Calculated properties

- an isolated pair of neutral Cd and Lu atoms, lowest electronic state found, spin-unrestricted: scalar-relativistic ωB97M-V (remark: unlike r2SCAN's) net number of unpaired spins (2 Å apart) 1